| Compound | Space group | Case | Functional | Remark | Result |
|---|---|---|---|---|---|
| MnAuLi | I4mm | on the lattice of MnAuAg | LDA | - | net magnetic moment μ 1.36 μB/atom |
| FeGa2Al6 | P-62m | spin spiral, turn angle 120° | LDA | - | atomic volume 15.0 Å^3/atom |
| SnSi6CGe6 | R3m | - | GGA-PBEsol | - | ΔHf 0.25 eV per atom |
| WC2 | R-3m | - | PET-OMat-S (machine-learned potential) | - | elastic stiffness constant C11 561.7 GPa; elastic stiffness constant C12 283.9 GPa; elastic stiffness constant C13 274.4 GPa; elastic stiffness constant C33 764.5 GPa; elastic stiffness constant C44 -15.62 GPa |
| Ti6RuRh | I4/mmm | - | r²SCAN | - | D(E) averaged from about 0.2 eV below to about 0.2 eV above EF 1.171 states/eV per atom; modulus of rigidity (Hill average) 69.67 GPa; Young's modulus (Voigt–Reuss–Hill average) 181.2 GPa; elastic stiffness constant C11 232.9 GPa; elastic stiffness constant C12 133.9 GPa; elastic stiffness constant C13 108.2 GPa |
| ZrRu2Sn | Fm-3m | - | HSE06 | doubtful: it includes the strain energy of another functional's geometry | ΔHf -0.87 eV per atom |
| RuSn8 | P-62m | - | r²SCAN | - | calculated density 7.588 g/cm³; mean nearest-neighbor separation 2.871 angstrom; unit-cell edge length a 7.945 angstrom; c lattice constant 4.206 angstrom; ⟨dNN⟩ (Ru site, 9-fold coordination) 2.806 angstrom |
| MnNi2Co3 | C2/m | - | HISS | - | calculated band-gap energy 0.00 eV |
| PbCd2SeTe2 | P3m1 | - | r²SCAN | - | conduction-band effective mass 0.27 mₑ |
| Hf3TiCu2 | Amm2 | - | GGA-PBEsol | - | D(E) averaged from about 0.2 eV below to about 0.2 eV above EF 0.557 states/eV per atom |
| BaS | P6_3/mmc | +2.25% shear deformation between [0001] and [11-20] | HSE06 | - | mean nearest-neighbor separation 3.160 angstrom; minimum first-shell distance around S 3.160 angstrom; first-shell S bond distance (max.) 3.220 angstrom |
| La3Au3Sb2AsH3 | R3 | - | SCAN | doubtful: the gap is so narrow that the bands may be inverted | conduction-band effective mass 0.52 mₑ |